Computed values

GW (G0W0 from PBEsol) gives rock-salt lead monotelluride [No. 225] a calculated band gap of 0.97 eV. In experiments on PbTe (Fm-3m), the band gap is 0.29 eV (NaCl type, at L).
LDA predicts that TiVGeSi3 [No. 5] (remark: doubtful: it includes the strain energy of another functional's geometry) has a ΔEf of -0.51 eV/atom.
PBEsol gives Mn6InZnN2 [No. 123] (same cell size and shape as Mn6AgZnN2) a net spin moment of 0.69 Bohr magnetons per atom.
GW (G0W0 from PBE) gives HfZrGe2O8 [C2/m] (+1% uniaxial strain along [010]) a calculated band gap of 2.89 eV.
rVV10 gives CdGe2SnO5 [No. 156] (remark: doubtful) a lattice parameter c of 13.87 Å and an average of the 3 shortest interatomic distances from the Cd site of 2.084 Å.
PBE gives La2TiScO6 [No. 148] a DOS at EF of 0.188 states/eV per atom, a spin polarisation in the vicinity of the Fermi level of 99.90 % and a maximum site-projected spin moment of 0.832 Bohr magnetons.
r2SCAN gives carbon [No. 148] a theoretical density of 3.538 g cm⁻³, a mean nearest-neighbour (NN) spacing of 1.490 Å, a cell length a of 6.353 Å, a lattice parameter c of 3.871 Å and an average of the 4 shortest interatomic distances from the C site of 1.586 Å. Experimentally, C (phase not stated) has a density of 3.51 g/cm³.
MS2 gives palladium [No. 225] (-2% (001) biaxial strain) a density of electronic states g(E) within roughly 0.2 eV on either side of the Fermi level of 1.881 states/eV per atom and a Fermi-surface average of vF of 3.216 10⁵ m/s.
PBE gives a 2D slab of Fe2PCl (uniaxial Δa/a0 = -1%, with a the shortest lattice vector) a net spin moment of 1.29 Bohr magnetons per atom.
PBE predicts that ordered HfVSi1.5Ge0.5 [No. 6] (+2.4% (001) biaxial strain) has a density of electronic states g(E) within roughly 0.2 eV on either side of the Fermi level of 0.632 states/eV per atom, an elastic strain energy of 12.56 meV atom⁻¹ and a ⟨σ∥⟩ (tension positive) of 5.070 GPa.
HSE06 gives SrCaHfZrO6 [F-43m] a calculated band gap of 5.07 eV.
mBJ predicts that NaLi6BiO6 [No. 166] has a calculated Eg^dir of 2.812 eV.
LDA gives Sc3In2Ga3 [No. 187] (uniaxial [0001] strain of +2%) an average transverse strain of -0.614 %.
PBEsol predicts that Co2NiSn [F-43m] has an average volume per atom of 12.6 Å³/atom.
PBE predicts that PbCdS2 [No. 160] has an average volume per atom of 30.6 Å³/atom.
RPBE predicts that ordered TaAs0.5P0.5 [No. 44] (uniaxial [010] strain of +0.5%) has a density of electronic states g(E) within roughly 0.2 eV on either side of the Fermi level of 0.139 states/eV per atom.
HSE06@PBE predicts that Al2SeS [P-6m2] (+2.25% biaxial strain in the (0001) plane, other dimensions held) has a calculated band gap of 1.93 eV.
r2SCAN predicts that Cr3Pb [No. 223] (remark: doubtful; without LO-TO splitting) has a highest phonon wavenumber at q = 0 (without LO–TO splitting) of 261 1/cm.
PBEsol predicts that LiYSeTe [No. 156] has a lowest zone-centre optic mode frequency (negative when imaginary) of 100.7 1/cm.
MACE-MPA-0 (machine-learned potential) gives HfZr2TiSi4 [Pmm2] (at 9 GPa) an average volume per atom of 16.1 Å³/atom.
PBE gives SrPbGeO4 [No. 19] (+1.5% (010) biaxial strain) a cell length a of 6.181 Å, a b-axis lattice constant of 7.357 Å, a lattice parameter c of 10.25 Å, a theoretical density of 6.151 g cm⁻³, a mean nearest-neighbour (NN) spacing of 1.962 Å and a smallest first-neighbour distance of oxygen of 1.770 Å.
PBEsol gives ordered CdGe0.5Si0.5O3 [No. 146] (remark: doubtful) a directionally averaged hole effective mass (harmonic mean) of 2.190 m_0.
PBEsol gives Ti6GaBSb [No. 174] a density of electronic states g(E) within roughly 0.2 eV on either side of the Fermi level of 0.681 states/eV per atom.
PBEsol gives PbTiO2S [No. 25] (external pressure of 6 GPa) a longest Ti bond length in the first coordination shell of 1.928 Å and a ΔV/V of -7.800 %.